Simulation summary

compound; symmetry; system; functional; remark; result
NiAgPCl; R3m, no. 160; cell parameters taken from AgNiPBr; GGA-PBEsol; -; mean Fermi velocity ⟨v_F⟩ 2.249 10⁵ m/s
NiGeSe2; P4mm, no. 99; -; rVV10; -; mean Fermi velocity ⟨v_F⟩ 4.446 10⁵ m/s
AgAlTe2; P-3m1; +3% biaxial strain in the (0001) plane, other dimensions held; GGA-PBE; -; "mean Fermi velocity ⟨v_F⟩ 3.947 10⁵ m/s; strain energy per atom 15.30 meV atom⁻¹; average in-plane stress (tensile positive) 3.104 GPa"
hexagonal NiS; -; biaxial ε_∥ = +1.2%, (11-20) plane; GGA-PBE; doubtful; mean Fermi velocity ⟨v_F⟩ 3.388 10⁵ m/s
bcc Au; -; -; r2SCAN+rVV10; -; "mean Fermi velocity ⟨v_F⟩ 14.70 10⁵ m/s; c11 153.4 GPa; c12 163.2 GPa; c44 60.44 GPa"
BiSnCuAu; P3m1, no. 156; -; GGA-PBEsol; doubtful; mean Fermi velocity ⟨v_F⟩ 7.897 10⁵ m/s
AlGaNAs; P3m1, no. 156; biaxial ε_∥ = -3%, (0001) plane; PBE+D3; -; "mean Fermi velocity ⟨v_F⟩ 3.738 10⁵ m/s; strain energy per atom 18.21 meV atom⁻¹; average in-plane stress (tensile positive) -6.027 GPa"
WHfN2; P3m1, no. 156; -; GGA-PBE; doubtful; mean Fermi velocity ⟨v_F⟩ 2.250 10⁵ m/s
Heusler TiCo2Sn; Fm-3m; -; GGA-PBE; -; "mean Fermi velocity ⟨v_F⟩ 3.530 10⁵ m/s; Hill shear modulus 77.61 GPa; Young's modulus (Voigt–Reuss–Hill average) 201.4 GPa; c11 239.3 GPa; c12 129.2 GPa; c44 97.67 GPa"
L12 Cu3Pt; -; cell parameters taken from PtNi3; LDA (VWN); doubtful; mean Fermi velocity ⟨v_F⟩ 5.992 10⁵ m/s
La2ScTa; Pmm2; -; DFT-LDA; doubtful; mean Fermi velocity ⟨v_F⟩ 2.462 10⁵ m/s
simple cubic Sb; -; -; LDA (VWN); -; mean Fermi velocity ⟨v_F⟩ 16.15 10⁵ m/s
FeCo; Pm-3m, no. 221; [111] axis strained by +3%, remaining dimensions unchanged; RPBE; doubtful; mean Fermi velocity ⟨v_F⟩ 3.901 10⁵ m/s
Sn2CGe; R3m, no. 160; -; revPBE; doubtful; mean Fermi velocity ⟨v_F⟩ 6.472 10⁵ m/s
InAu3; Pm-3m, no. 221; -; r2SCAN meta-GGA; doubtful; mean Fermi velocity ⟨v_F⟩ 12.68 10⁵ m/s
AgMg; Pm-3m, no. 221; cell parameters taken from MgPd; GGA-PBE; doubtful; mean Fermi velocity ⟨v_F⟩ 12.92 10⁵ m/s
ZrPt; Pm-3m; -; GGA-PBEsol; doubtful; mean Fermi velocity ⟨v_F⟩ 5.715 10⁵ m/s
1T-VS2; P-3m1; on the lattice of TaS2; LDA+SOC; -; "mean Fermi velocity ⟨v_F⟩ 2.299 10⁵ m/s; maximum site-projected spin moment 0.282 Bohr magnetons"
Bi2GaTl; P4/mmm, no. 123; -; GGA-PBE; doubtful; mean Fermi velocity ⟨v_F⟩ 8.952 10⁵ m/s
RuCu2; Fm-3m; -; LAK; doubtful; mean Fermi velocity ⟨v_F⟩ 3.347 10⁵ m/s
ordered In0.5Ga0.5; Pm-3m, no. 221; -; GGA-PBE; doubtful; mean Fermi velocity ⟨v_F⟩ 13.90 10⁵ m/s
AuFe3; Pm-3m, no. 221; -; GGA-PBEsol; doubtful; mean Fermi velocity ⟨v_F⟩ 3.414 10⁵ m/s
Pt2PdFe; P4/mmm, no. 123; cell parameters taken from FePdNi2; GGA-PBEsol; doubtful; mean Fermi velocity ⟨v_F⟩ 3.157 10⁵ m/s
simple cubic Sn; -; -; GGA-PBE; -; mean Fermi velocity ⟨v_F⟩ 13.01 10⁵ m/s